Simulation summary

When Hf2IrGe2 (space group No. 127) is calculated with vdW-DF2, the mean density of states in a window of roughly ±0.2 eV centred on E_F is 0.482 states/eV per atom.
When Bi4Ta2O11 (space group No. 2) is calculated with r²SCAN (remark: doubtful: two programs disagree under PBEsol), the m_e* is 2.20 m_e.
We ran PBEsol on Ba2SrZr3O9 (space group No. 35) and found that its mass per unit volume is 5.968 g/cm3, its mean nearest-neighbour (NN) spacing is 2.243 angstrom, its unit cell dimension a is 5.895 angstrom, its lattice parameter b is 17.67 angstrom, its cell parameter along the c axis is 4.167 angstrom and its average distance from the Zr site to its 6 nearest neighbors is 2.084 angstrom.
We ran PET-OMAD-S+D3(BJ) (machine-learned potential) on HgSc4As4Se (space group No. 160) and found that its average volume per atom is 26.8 Å³ per atom.
When Ag2Co2PtAl5 (space group No. 12) is calculated with PBEsol, the mass per unit volume is 8.044 g/cm3, the mean nearest-neighbour (NN) spacing is 2.490 angstrom, the lattice parameter b is 4.179 angstrom, the cell parameter along the c axis is 5.245 angstrom, the conventional unit-cell parameter β is 107.5 deg and the average distance from the Ag site to its 14 nearest neighbors is 2.816 angstrom.
When RbAu2As (space group No. 63) is calculated with HLE16, the calculated energy band gap is 1.09 eV.
We ran r2SCAN+rVV10 on WMo2O8 (space group No. 164) and found that its average volume per atom is 15.1 Å³ per atom.
When Mn2PtAl3 (space group No. 47) (90° spiral magnetic order) is calculated with LDA, the magnetic moment per atom is 0.00 μB per atom.
We ran PET-MAD-S 1.6 (machine-learned potential) on a 2D form of SnZnSe2 (ε_biax = +2.4% in plane) and found that its strain-induced change in total energy is 10.33 meV atom⁻¹ and its mean normal membrane stress (tension positive) is 1.889 N/m.
When a 2D form of ZrSnSe4 (ε_biax = +1% in plane) is calculated with PBEsol, the mean density of states in a window of roughly ±0.2 eV centred on E_F is 0.209 states/eV per atom, the strain-induced change in total energy is 1.648 meV atom⁻¹ and the mean normal membrane stress (tension positive) is 0.668 N/m.
We ran PBEsol0 on BaAg2SiSe2Te2 (space group No. 42) and found that its calculated energy band gap is 1.84 eV.
When Cu2MnSbS4 (space group No. 42) (120° spiral magnetic order) is calculated with PBEsol, the mean nearest-neighbour (NN) spacing is 2.315 angstrom.
We ran PBEsol on HgPbSSe (space group No. 10) (at 6 GPa) and found that its mass per unit volume is 9.606 g/cm3, its mean nearest-neighbour (NN) spacing is 2.760 angstrom, its shortest Se–neighbor distance in the first coordination shell is 2.695 angstrom and its distance from Se to its farthest first-shell neighbor is 2.695 angstrom.
We ran rev-vdW-DF2 on SiSb4Se7 (space group No. 164) and found that its formation energy is -0.22 eV per atom.
When TiNbV2N4 (space group P4/mmm) (+1% biaxial strain in the (110) plane) is calculated with PET-MAD-S 1.6 (machine-learned potential), the average volume per atom is 9.6 Å³ per atom.
We ran EAM (force field) on Fe6Co2PdNi (space group No. 99) (remark: doubtful: it relaxed to a cell whose proportions differ from the given one's by over 8%) and found that its G_VRH is 60.85 GPa, its E_VRH is 163.1 GPa, its elastic stiffness constant C11 is 208.5 GPa, its elastic stiffness constant C12 is 152.4 GPa, its elastic stiffness constant C13 is 154.7 GPa and its elastic stiffness constant C33 is 188.2 GPa.